First-principles data

HSE run on PbIn4Te7 (Pmn21) finished: calculated band gap = 2.16 eV
r²SCAN run on V4SiC3 (P63/mmc) finished: calculated band gap = 0.00 eV